AgBa2N (space group Cmcm, #63)
functional: r2SCAN+rVV10
main component V_zz of the EFG tensor at Ag: 3.96 ×10²¹ V/m²
η_Q(Ag): 0.89
main component V_zz of the EFG tensor at N: -0.30 ×10²¹ V/m²
η_Q(N): 0.50
size of the N NMR quadrupolar coupling C_Q: 0.149 MHz
highest zero-field quadrupole resonance frequency of the N nuclei: 0.130 MHz

CoRuP4 (space group P2/m)
functional: r²SCAN
main component V_zz of the EFG tensor at Co: -1.56 ×10²¹ V/m²
η_Q(Co): 0.85
size of the Co NMR quadrupolar coupling C_Q: 15.8 MHz
highest zero-field quadrupole resonance frequency of the Co nuclei: 3.13 MHz
main component V_zz of the EFG tensor at Ru: 17.2 ×10²¹ V/m²
η_Q(Ru): 0.91

RhTaGe (space group F-43m, #216)
functional: r²SCAN
computed smallest same-k valence-to-conduction gap with SOC: 1.66 eV

Ra2AcRuO6 (space group C2/m)
functional: r²SCAN
formation energy: -2.55 eV atom⁻¹

VAsP (space group C2/m)
functional: r²SCAN
N_3d(E_F) of V in states/(eV·V atom): 0.30
N_4s(E_F) of As in states/(eV·As atom): 0.002
N_4p(E_F) of As in states/(eV·As atom): 0.043
N_3p(E_F) of P in states/(eV·P atom): 0.030

CaPt2Au10 (space group Fmmm)
functional: r²SCAN
main component V_zz of the EFG tensor at Ca: 1.45 ×10²¹ V/m²
η_Q(Ca): 0.68
size of the Ca NMR quadrupolar coupling C_Q: 1.43 MHz
highest zero-field quadrupole resonance frequency of the Ca nuclei: 0.291 MHz

BiAu2Sb2 (space group R-3m, #166)
functional: r2SCAN+rVV10
bare intraband plasma frequency ħω_p: 5.63 eV
lowest unscreened intraband plasma energy over electric-field directions: 5.33 eV
ħω of the lowest plasmon: 11.48 eV
plasmonic figure of merit −ε′/ε″ at 633 nm: 0.34
fraction of incident sunlight absorbed by an opaque specimen: 33 %
luminous transmittance T_lum for a 10 nm thin film: 21 %

In3Mg5Ba2 (space group Ibam, #72)
functional: r²SCAN
⟨V_Bader⟩(Ba): 31.5 Å3
⟨V_Bader⟩(Mg): 15.7 Å3
⟨V_Bader⟩(In): 53.6 Å3